β-Si3N4, substitutional Cd impurity at the Si site, M_tot = 1 μ_B at q = +1, M_tot = 2 μ_B at q = 0 | r2SCAN + one-dimensional multiphonon theory with HSE06 coupling (remark: the spin is unsure; a lower electronic state was found; one vibration describes it poorly; the carrier changes its orbital on the way; one charge would lose its carrier to a band; other routes probably dominate; such values missed their lab check badly, and real capture can be far faster) | electron-capture cross section of the +1 charge state at 300 K, direct multiphonon process 3.5e-20 cm²
4H-SiC, complex of a substitutional As impurity at the Si site and the C vacancy, hexagonal-site C plus hexagonal-site Si, spin moment 0 μB at q = +1, 1 μB at q = 0 | DD-r2SCAN + one-dimensional multiphonon theory with HSE06 coupling (remark: the carrier changes its orbital on the way; other routes probably dominate; such values missed their lab check badly, and real capture can be far faster) | σp (direct multiphonon, 300 K, q = 0) 1.2e-24 cm²
wurtzite GaN, substitutional B impurity at the Ga site, M_tot = 1 μ_B at q = +1, M_tot = 0 μ_B at q = 0 | DD-r2SCAN + one-dimensional multiphonon theory with HSE06 coupling (remark: from an extrapolated curve; other routes probably dominate; such values missed their lab check badly, and real capture can be far faster) | σp (direct multiphonon, 300 K, q = 0) 7.3e-23 cm²
ferroelectric orthorhombic HfO2, Hf vacancy, M_tot = 1 μ_B at q = -1, M_tot = 0 μ_B at q = -2 | DD-r2SCAN + one-dimensional multiphonon theory with HSE06 coupling (remark: from an extrapolated curve; near or past the s-wave limit, so it only shows fast capture; such values missed their lab check badly, and real capture can be far faster) | σp (direct multiphonon, 300 K, q = -2) 2.4e-14 cm²